Zn2Si2P3Sb (C2), using the Zn2Si2As3Sb cell parameters
functional: WC
calculated smallest direct gap: 0.782 eV